First-principles data

compound	system	theory	remark	result
non-crystalline Ga-Zn oxide of metal composition Ga:Zn = 1:5	Zn atom (bonded to 5 O at 1.88 to 2.36 Å), non-defective cell, melt-quench realization 4	r2SCAN with semicore states	such values missed their lab check; a learned potential made the glass	quadrupole coupling C_Q of ⁶⁷Zn -39.3 MHz
amorphous InGaZnO_x (In/Ga/Zn molar ratio 2/1/3)	Zn atom (bonded to 4 O at 1.98 to 2.06 Å), non-defective cell, melt-quench realization 3	r2SCAN with semicore states	such values missed their lab check; a learned potential made the glass	quadrupole coupling C_Q of ⁶⁷Zn -20.2 MHz
amorphous Ga-Zn oxide (Ga:Zn = 1:2)	Zn atom (bonded to 4 O; 3.54 Å from the defect) at an O vacancy (charge 0; the missing O was bonded to 1 Ga and 3 Zn; nearest metals Zn at 1.7 Å, Zn at 1.8 Å, Zn at 1.9 Å, Ga at 3.0 Å and Zn at 3.2 Å)	HSE06 on r2SCAN geometries	such values missed their lab check; a learned potential made the glass; includes a lasting rearrangement of the glass	quadrupole coupling C_Q of ⁶⁷Zn -43.5 MHz
non-crystalline Ga-Zn oxide of metal composition Ga:Zn = 1:1	Zn atom (neighbours O at 1.92, 2.03 and 2.07 Å; H at 1.60 Å; nearest metal Zn at 2.56 Å; 1.6 Å from the defect) at interstitial H (charge -1; as H on metal; nearest metals Zn at 1.6 Å, Zn at 1.8 Å, Ga at 2.9 Å, Zn at 3.2 Å and Zn at 3.3 Å)	LAK on r2SCAN geometries	such values missed their lab check; a learned potential made the glass; usually not the lowest form at this charge	quadrupole coupling C_Q of ⁶⁷Zn -23.9 MHz; field-gradient asymmetry η 0.39
non-crystalline In-Zn oxide of metal composition In:Zn = 2:1	Zn atom (bonded to 4 O; 3.04 Å from the defect) at an O vacancy (charge +2; the missing O was bonded to 3 In; nearest metals In at 2.3 Å, In at 2.7 Å, In at 2.8 Å, Zn at 2.9 Å and Zn at 3.0 Å)	LAK on r2SCAN geometries	such values missed their lab check; a learned potential made the glass; includes a lasting rearrangement of the glass	quadrupole coupling C_Q of ⁶⁷Zn 24.2 MHz
amorphous In-Ga-Zn oxide (In:Ga:Zn = 2:3:1)	Zn atom (bonded to 4 O; to 3 O without the defect; 2.90 Å from the defect) at interstitial H (charge -1; as H on metal; nearest metals In at 1.7 Å, Zn at 2.7 Å, Zn at 2.9 Å, Ga at 3.3 Å and Ga at 3.8 Å)	DFT (r2SCAN)	such values missed their lab check; a learned potential made the glass; usually not the lowest form at this charge; includes a lasting rearrangement of the glass	quadrupole coupling C_Q of ⁶⁷Zn 31.8 MHz; field-gradient asymmetry η 0.77
amorphous In-Zn oxide (In:Zn = 1:1)	Zn atom (bonded to 4 O; 3.75 Å from the defect) at interstitial H (charge -1; as H on metal; nearest metals Zn at 1.7 Å, Zn at 1.8 Å, Zn at 2.8 Å, Zn at 3.1 Å and In at 3.5 Å)	LAK on r2SCAN geometries	such values missed their lab check; a learned potential made the glass; usually not the lowest form at this charge	quadrupole coupling C_Q of ⁶⁷Zn 15.7 MHz
amorphous InGaZnO_x (In/Ga/Zn molar ratio 1/3/6)	Zn atom (bonded to 3 O; to 4 O without the defect; 3.86 Å from the defect) at an O vacancy holding one H (charge +1; as H on metal; the missing O was bonded to 1 Ga and 3 Zn; nearest metals Zn at 1.7 Å, Zn at 2.1 Å, Ga at 2.7 Å, Zn at 2.7 Å and Ga at 3.5 Å)	LAK on r2SCAN geometries	such values missed their lab check; a learned potential made the glass	quadrupole coupling C_Q of ⁶⁷Zn 49.6 MHz
amorphous InGaZnO4 of low density (4.75 g/cm³)	Zn atom (bonded to 4 O; 2.40 Å from the defect) at two interstitial H from a split H2 (charge 0; as one H on metal and a hydroxyl; the metals nearest to either H are In at 1.7 Å, Zn at 2.4 Å, Zn at 2.4 Å, In at 2.8 Å and Zn at 3.4 Å)	HSE06 on r2SCAN geometries	such values missed their lab check; a learned potential made the glass; the structure isn't a minimum in HSE06; the sign means little, as η is near 1	quadrupole coupling C_Q of ⁶⁷Zn -15.2 MHz
amorphous In-Zn oxide (In:Zn = 1:3)	Zn atom (bonded to 4 O; 3.49 Å from the defect) at an O vacancy (charge +2; the missing O was bonded to 1 In and 3 Zn; nearest metals Zn at 2.2 Å, Zn at 2.2 Å, In at 2.6 Å, Zn at 2.6 Å and Zn at 3.5 Å)	HSE06 on r2SCAN geometries	such values missed their lab check; a learned potential made the glass; the sign means little, as η is near 1	quadrupole coupling C_Q of ⁶⁷Zn -23.4 MHz
non-crystalline Ga-Zn oxide of metal composition Ga:Zn = 2:1	Zn atom (bonded to 4 O at 1.91 to 1.97 Å), non-defective cell, melt-quench realization 3	r2SCAN with semicore states	such values missed their lab check; a learned potential made the glass	quadrupole coupling C_Q of ⁶⁷Zn 18.6 MHz
non-crystalline Ga-Zn oxide of metal composition Ga:Zn = 5:1	Zn atom (bonded to 5 O at 1.99 to 2.09 Å), non-defective cell, melt-quench realization 6	r2SCAN with semicore states	such values missed their lab check; a learned potential made the glass	quadrupole coupling C_Q of ⁶⁷Zn 17.0 MHz
amorphous In-Ga-Zn oxide (In:Ga:Zn = 3:1:1)	Zn atom (bonded to 4 O at 1.93 to 2.05 Å), defect-free, quenched sample 7	LAK on r2SCAN geometries	such values missed their lab check; a learned potential made the glass	quadrupole coupling C_Q of ⁶⁷Zn -20.0 MHz
amorphous InGaZnO_x (In/Ga/Zn molar ratio 3/2/1)	Zn atom (bonded to 5 O at 1.97 to 2.16 Å), non-defective cell, melt-quench realization 4	r2SCAN with semicore states	such values missed their lab check; a learned potential made the glass	quadrupole coupling C_Q of ⁶⁷Zn 9.2 MHz
non-crystalline In-Zn oxide of metal composition In:Zn = 1:2	Zn atom (with a share of the trapped electrons; neighbours O at 1.99, 2.00 and 2.44 Å; nearest metal Zn at 2.41 Å; 1.46 Å from the defect) at an O vacancy with one H 2.9 Å away (charge -1; as H on metal; the missing O was bonded to 1 In and 3 Zn; the metals nearest to the vacant site are Zn at 1.5 Å, Zn at 1.6 Å, Zn at 1.9 Å, In at 2.7 Å and In at 2.9 Å)	DFT (r2SCAN)	such values missed their lab check; a learned potential made the glass; metals trap two of the electrons, and in HSE06 such forms are almost never as stable as charge +1	quadrupole coupling C_Q of ⁶⁷Zn 31.1 MHz; field-gradient asymmetry η 0.67
amorphous InGaZnO_x (In/Ga/Zn molar ratio 5/1/6)	Zn atom (bonded to 5 O; 3.96 Å from the defect) at an O vacancy holding two H (charge +2; as one H on metal and a hydroxyl; the missing O was bonded to 4 Zn; nearest metals Zn at 1.9 Å, Zn at 1.9 Å, Zn at 2.0 Å, Zn at 2.0 Å and Ga at 3.6 Å)	LAK on r2SCAN geometries	such values missed their lab check; a learned potential made the glass; the sign means little, as η is near 1	quadrupole coupling C_Q of ⁶⁷Zn 14.1 MHz
amorphous In-Ga-Zn oxide (In:Ga:Zn = 5:1:3)	Zn atom (bonded to 4 O; 2.87 Å from the defect) at interstitial H (charge +1; as a hydroxyl; nearest metals In at 2.5 Å, Ga at 2.5 Å, Zn at 2.9 Å, In at 2.9 Å and In at 3.1 Å)	HSE06 on r2SCAN geometries	such values missed their lab check; a learned potential made the glass; includes a lasting rearrangement of the glass	quadrupole coupling C_Q of ⁶⁷Zn -29.4 MHz
amorphous In-Ga-Zn oxide (In:Ga:Zn = 2:1:2)	Zn atom (bonded to 4 O; 3.73 Å from the defect) at an O vacancy holding two H (charge +2; as one H on metal and a hydroxyl; the missing O was bonded to 3 In and 1 Zn; nearest metals Zn at 1.9 Å, In at 2.1 Å, In at 2.2 Å, Ga at 3.7 Å and In at 3.8 Å)	HSE06 on r2SCAN geometries	such values missed their lab check; a learned potential made the glass	quadrupole coupling C_Q of ⁶⁷Zn 16.0 MHz
non-crystalline In-Zn oxide of metal composition In:Zn = 1:5	Zn atom (bonded to 4 O; 3.99 Å from the defect) at interstitial H (charge -1; as a hydroxyl; nearest metals Zn at 2.2 Å, Zn at 2.3 Å, Zn at 2.4 Å, Zn at 2.4 Å and Zn at 2.5 Å)	HSE06 on r2SCAN geometries	such values missed their lab check; a learned potential made the glass; metals trap two of the electrons, and in HSE06 such forms are almost never as stable as charge +1; includes a lasting rearrangement of the glass	quadrupole coupling C_Q of ⁶⁷Zn 29.5 MHz
amorphous InGaZnO_x (In/Ga/Zn molar ratio 1/4/1)	Zn atom (bonded to 5 O; 3.78 Å from the defect) at interstitial H (charge -1; as a hydroxyl; nearest metals Ga at 2.5 Å, In at 2.7 Å, In at 2.8 Å, In at 3.2 Å and Ga at 3.2 Å)	LAK on r2SCAN geometries	such values missed their lab check; a learned potential made the glass; metals trap two of the electrons, and in HSE06 such forms are almost never as stable as charge +1	quadrupole coupling C_Q of ⁶⁷Zn -29.5 MHz